a free-standing (01-12) film of 8 cation layers cut from α (corundum, R-3c) Ga2O3, indexed on a 5.0 × 5.0 × 13.4 Å cell, with 1 HF taken up on each face per 27 Å² cell
functional: one-shot HSE06 on r2SCAN+rVV10 orbitals and geometries
remark: not checked against measurements; sensitive to the arrangement of H
change in ionization potential relative to the bare film (from the bulk VBM, averaged over both surfaces): 1.32 eV

single Cu adatom at a close-packed step on Cu(100) with 50% Mg in the edge row, at every other site
functional: transition-state theory on RPBE with r2SCAN+rVV10's prefactor
remark: the same calculation in r2SCAN+rVV10 missed its lab check on barriers; the adatom is metastable, as it's lower once it enters or rearranges the surface; the added element's arrangement is assumed
periphery-diffusion hopping rate per path along the foot of the step at 25 °C: 150000 s⁻¹
periphery-diffusion hopping rate per path along the foot of the step at 100 °C: 4.6e+06 s⁻¹
periphery-diffusion hopping rate per path along the foot of the step at 250 °C: 2.3e+08 s⁻¹
periphery-diffusion hopping rate per path along the foot of the step at 400 °C: 2e+09 s⁻¹

gas-phase dissociative ionization e⁻ + RhCp(CO)(NMe3) → RhCp(NMe3) + CO⁺ + 2 e⁻
functional: B2GP-PLYP-D3(BJ)//ωB97X-D3(BJ)
remark: not checked against measurements
reaction threshold energy from thermochemistry at 0 K: 16.64 eV

w-Al<sub>0.67</sub>Sc<sub>0.33</sub>N:(Mg,O) with Mg substituting 4.17% of cations and O substituting 4.17% of anions, stress-free, one quasi-random Al30Sc16Mg2N46O2 cell, single domain
functional: LDA
remark: the same calculation in r2SCAN+rVV10 missed its lab check
piezoelectric coefficient d<sub>33</sub>: 48.8 pm/V
piezoelectric coefficient d<sub>31</sub>: -16.7 pm/V
piezoelectric coefficient d<sub>15</sub>: -2.3 pm/V
d33,f (clamped film, along c): 19.99 pm/V

Pca21-phase Hf<sub>0.5</sub>Zr<sub>0.5</sub>O<sub>2</sub> doped with 6.25% La and 3.12% Ge (cation-site basis) and containing 1.56% compensating O vacancies (O-site basis), stress-free, one quasi-random Zr15Hf14La2GeO63 cell, single domain, axis 1 the long one and 3 along the polarization as counted from fluorite
functional: PBEsol
remark: not checked against measurements
C<sub>44</sub>: 74 GPa
C<sub>55</sub>: 67 GPa
C<sub>66</sub>: 101 GPa

reactant complex of the gas-phase abstraction Ru(dmpd)2 + OH → Ru(CH3C(CH2)CHC(CH2)CH2)(dmpd) + H2O, doublet; dmpd: 2,4-dimethylpentadienyl
functional: ωB97X-D3(BJ)
entropy change from the isolated reactants at 298 K and 1 bar: -126.4 J/(mol K)
r(Ru–O) for the extra bond linking the two reactants: 1.96 angstrom
MBO(Ru–O) for the additional bond between reactants 1 and 2: 0.93
Hirshfeld charge of the first reactant fragment: 0.26 e
fragment spin population of reactant 1: 0.80

Cu on Ta's site in amorphous Ta50N32O18, mean over sites
functional: PBEsol on r2SCAN geometries
remark: not checked against measurements; a learned potential made the glass; sites were chosen for an easy hop of the host's atom
impurity–vacancy binding energy with a neighboring V_Ta (positive values mean attraction): -0.36 eV

amorphous indium gallium zinc oxide with an atomic ratio of In:Ga:Zn = 5:1:3, O atom (neighbours Ga at 1.81 Å (which has 4 O), Zn at 1.93 Å (4 O), In at 2.08 Å (5 O); 2.86 Å from the defect) at an O vacancy holding one H (charge +1; as H on metal; the missing O was bonded to 2 In, 1 Ga and 1 Zn; nearest metals Ga at 2.0 Å, In at 2.3 Å, In at 2.5 Å, Zn at 2.5 Å and In at 3.4 Å)
functional: HSE06 on r2SCAN geometries
remark: such values missed their lab check; a learned potential made the glass
oxygen-17 quadrupolar coupling C_Q: 4.74 MHz
quadrupolar asymmetry parameter η<sub>Q</sub>: 0.29

the gas-phase dissociative ionization e⁻ + NbF5(NH3) → NbF5 + NH3⁺ + 2 e⁻
functional: r2SCAN-D4//ωB97X-D3(BJ)
remark: not checked against measurements
reaction threshold energy from thermochemistry at 0 K: 11.09 eV

otherwise hydrogen-covered GaN(0001) surface, reaction NH3(g) + CH3* → NH2* + CH4(g) (exchange with a surface group; the molecule's H atom bonds to the surface group's C atom, and the rest of the molecule stays on the surface) at a surface Ga atom, H on three top atoms in four, a neighbouring Ga bears H, 1.05 nm² cell
functional: r2SCAN+rVV10
transition-state interatomic distance of the H–C bond made in the reaction: 1.26 angstrom
TS bond length of the N–H bond that is cleaved: 1.55 angstrom
TS bond length of the Ga–C bond that is cleaved: 2.24 angstrom
lower bound on the imaginary mode frequency at the first-order saddle point: 819 cm-1

gas-phase dissociation SiH2(nPr)⁻ → SiH(nPr) + H⁻
functional: ωB97M-V//ωB97X-D3(BJ)
remark: not checked against measurements
dissociation energy at 0 K: 3.26 eV

amorphous Si<sub>3</sub>N<sub>4</sub> with 4.3×10¹⁴ cm⁻² NH<sub>2</sub> and 4.3×10¹⁴ cm⁻² NH, reaction Ru(tmm)(CO)3 → Ru(tmm)(CO)2* + CO (Ru(tmm)(CO)3 = tricarbonyl(trimethylenemethane)ruthenium) at a full inhibitor layer of hexafluoroacetylacetone (enol) (bound by Hhfac + NH2* → C5HO2F6* + NH3; 1.7 per nm²), less one molecule per cell,, 1.16 nm² cell
functional: r2SCAN+rVV10
remark: an unconfirmed saddle; one patch of a glass that a learned potential made; the slab has a lower form
partial charge of the reacting N atom at the transition state from Bader analysis: -1.57 e
partial charge of the reacting Ru atom at the transition state from Bader analysis: 0.86 e
partial charge of the reacting C atom at the transition state from Bader analysis: 1.10 e

amorphous indium gallium zinc oxide with an atomic ratio of In:Ga:Zn = 1:1:4, O atom (bonded to 1 Ga and 3 Zn at 1.88 to 2.33 Å), defect-free, quenched sample 1
functional: r2SCAN
remark: such values missed their lab check; a learned potential made the glass
oxygen-17 quadrupolar coupling C_Q: 2.67 MHz
quadrupolar asymmetry parameter η<sub>Q</sub>: 0.33

neutral He atom interacting with a neutral Si atom in vacuum, lowest electronic state found
functional: scalar-relativistic r2SCAN
highest occupied molecular orbital energy at a separation of 0.05 Å: -7.25 eV
highest occupied molecular orbital energy at a separation of 0.07 Å: -7.56 eV
highest occupied molecular orbital energy at a separation of 0.1 Å: -7.60 eV
highest occupied molecular orbital energy at a separation of 0.125 Å: -7.43 eV
highest occupied molecular orbital energy at a separation of 0.15 Å: -7.24 eV
highest occupied molecular orbital energy at a separation of 0.2 Å: -6.98 eV

H<sub>2</sub>PO<sub>4</sub>⁻-assisted hydrolysis of the Si–O bond in Si(OSiH<sub>3</sub>)F<sub>2</sub>-OSiH<sub>3</sub> (SiO<sub>2</sub> cluster model) in aqueous solution, 3 further explicit waters, etchant at 1 mol/L, associative path
functional: ωB97M-V/C-PCM//B3LYP-D4
remark: this method missed its lab check; in ωB97M-V/SMD it lies below a neighboring minimum, so is no barrier from that side
G(TS2) − G(separated reactants) for H transfer at 25 °C: 20.2 kJ/mol
ΔG(TS3, H transfer) vs. separated reactants at 25 °C: 27.0 kJ/mol

Mo (molybdenum) [Im-3m, cubic], silicon replacing molybdenum at the pure edge (1/2)⟨111⟩ dislocation, Burgers vector 1/2⟨111⟩, line along ⟨112⟩, glide plane (110), one defect per 7.7 Å of line
functional: PBEsol
remark: the same calculation in r2SCAN missed its lab check in other metals
binding energy to the dislocation (positive = attractive): 1.04 eV

one Zr atom on free-standing monolayer 1H-MoS2 with two neighbouring empty S columns, at the transition state for passing through
functional: r2SCAN+rVV10
sheet deformation energy: 2.18 eV

bare Si(100), with buckled dimers (p(2×2)), C atom (bonded to 3 H and O) of intact adsorbed MeOH, coverage 0.85 per nm²
functional: HSE06 ΔSCF on r2SCAN+rVV10 geometries
remark: less sure, as electrons probably drifted into a level that the hole pulls down
binding energy E<sub>b</sub> of the carbon 1s level with respect to the vacuum level of the surface without adsorbates (calibrated to one measured line): 292.39 eV

gas-phase dissociative ionization e⁻ + AlMe(OH2) → Al(OH2) + CH3⁺ + 2 e⁻
functional: r2SCAN-D4//ωB97X-D3(BJ)
remark: not checked against measurements; a structure keeps a stray imaginary mode
reaction threshold energy from thermochemistry at 0 K: 12.93 eV

amorphous In-Ga-Zn oxide (In:Ga:Zn = 2:2:1), O atom (neighbours Ga at 1.87 Å (which has 4 O), Ga at 1.88 Å (4 O), Zn at 2.10 Å (5 O)), defect-free, quenched sample 2, 1 eV broadening, energy scale calibrated to ZnO's measured peak
functional: r2SCAN with half a core hole
remark: such values missed their lab check; a learned potential made the glass
onset energy of the oxygen K-edge NEXAFS spectrum at the 0.25 Mb level: 532.32 eV
absorption-weighted mean photon energy ⟨E⟩ at the O K edge from 528 to 548 eV: 538.97 eV
oxygen K-edge absorption peak energy (1st of 3 peaks): 534.9 eV
hν at the 2nd of 3 O K-edge absorption maxima: 538.3 eV
position of the 3rd of 3 oxygen K-edge X-ray absorption peaks: 540.8 eV

ligand exchange between [SiO(OH)<sub>3</sub>]⁻ and C<sub>3</sub>H<sub>6</sub>O<sub>3</sub> yielding [Si(C<sub>3</sub>H<sub>4</sub>O<sub>3</sub>)(OH)<sub>3</sub>]⁻ and H<sub>2</sub>O in aqueous solution, ligand, in any protonation state: L-lactate
functional: PBE0-D3(BJ)/SMD//B3LYP-D4 with no outer waters
remark: not checked against measurements, and ωB97M-V/SMD's mean absolute error on binding constants is 8.1 log units
log K<sub>eq</sub> at 25 °C: 9.9

reaction Ru(tmm)(CO)3* → Ru(CO)3* + tmm* on Ru(0001) precovered with 7.5 NH per nm², 1.59 nm² cell, tmm: trimethylenemethane
functional: harmonic transition-state theory on r2SCAN+rVV10//rev-vdW-DF2
remark: the same calculation in rev-vdW-DF2 missed its lab check on clean surfaces' barriers; the barrier may be too high, as the path starts above the reactants' lowest state; DFT didn't follow the whole path; may be too fast, as any rise to the separated fragments isn't counted
200 °C forward rate constant, log10(k/s⁻¹): -5.0
300 °C forward rate constant, log10(k/s⁻¹): -1.7
400 °C forward rate constant, log10(k/s⁻¹): 0.6
log10 γ (reaction probability per gas-phase collision with the surface, no blocking by the layer, 300 °C): 0.0

Si0.5Ge0.5(100), with OH on each dimer's Si and H on its Ge, on alternate sides of the row, band of the bend of GeH bonded to three Si (mixed with the bend of GeH bonded to two Ge and Si; 2 modes per cell), 1.2 nm² cell
functional: r2SCAN+rVV10
remark: one random arrangement of the alloy
intensity-weighted centroid of the harmonic frequencies: 562 cm-1
harmonic vibrational frequency upon H-to-D isotopic substitution: 403 cm-1

clean α-Al<sub>2</sub>O<sub>3</sub>(0001) surface, ordered monolayer of the carboxylic acid C11H5F17O2 (R-COOH → RCOO* + H*, R = 1H,1H,2H,2H-perfluorodecyl, H* on a surface anion), 2.56 molecules per nm², 1 per cell
functional: BEEF-vdW on rev-vdW-DF2 geometries
remark: this kind of calculation missed its lab check; such changes were mostly too negative
work function shift ΔΦ on coating (vacuum-level step, excluding band bending): 0.41 eV